Simulation summary

LuIr3B2 [P6/mmm, no. 191], neutral Lu vacancy, 36-atom cell, from the pure elements / PBEsol / ΔEf: 4.22 eV
BaY3Ru [P6_3/mmc, no. 194], neutral Ru vacancy, 30-atom cell, from the pure elements / PBEsol / ΔEf: 1.59 eV
La2Y2Sc2O9 [Cm, no. 8], neutral Y antisite on the La site (site 1 of 2), 30-atom cell, from the pure elements / PBEsol / ΔEf: -0.43 eV
La4BiAs2Te [P2/m, no. 10], neutral As vacancy (site 1 of 2), 32-atom cell, from the pure elements / PBEsol / ΔEf: 3.97 eV
ordered Sn0.4Si0.1Ge0.5 [Cm, no. 8], neutral Si antisite on the Sn site (site 2 of 4), 30-atom cell, from the pure elements / HSE06 (remark: doubtful: it includes the strain energy of another functional's geometry) / ΔEf: 0.17 eV
CaAuAs [P31m, no. 157], neutral As vacancy (next to 3 Au and 6 Ca), 27-atom cell, from the pure elements / PBEsol+D3(BJ) (remark: doubtful: it includes the strain energy of another functional's geometry) / ΔEf: 3.12 eV
BaCu2Al3 [Cmcm, no. 63], neutral Ba vacancy, 24-atom cell, from the pure elements / r2SCAN+SOC (remark: doubtful: it includes the strain energy of another functional's geometry) / ΔEf: 2.17 eV
CaWO4 [P2/c, no. 13], neutral O vacancy (4-fold site), 24-atom cell, from the pure elements / r2SCAN+D3(BJ) / ΔEf: 5.57 eV